Task: estimate the PBEsol result for the (112̄0) face of rhombohedral As₂In₅N₂Sb (space group R3m) (d_slab = 6.0 Å).
Answer: electron affinity 4.55 eV

Q: What does SCAN+rVV10 give for the (0 0 1) face of monoclinic InIrO₄ (space group P2/c) (d_slab = 5.3 Å)?
A: The electron affinity is 5.97 eV.

Q: What does r2SCAN give for the (0 1 0) face of triclinic Cl₃CsGa (space group P1̄) (d_slab = 13.3 Å)?
A: The electron affinity is 1.74 eV.

Task: estimate the r2SCAN+rVV10+SOC result for a 2D slab of tetragonal ClFeO₄W (space group P4/nmm) (thickness 1 layer) (remark: not the ground state).
Answer: electron affinity 6.44 eV